DFT-r2SCAN predicts that O interstitial in amorphous InGaZnO<sub>4</sub> (cooling rate 3 K/ps) (charge -2, as an oxide ion, with O bonded to In at 2.11 Å, Ga at 2.14 Å, In at 2.23 Å, In at 2.32 Å) (remark: a learned potential made the glass) has a highest harmonic wavenumber of the defect's atoms, with the host held of 526 cm-1 and a Bader charge of that O of -1.28 e.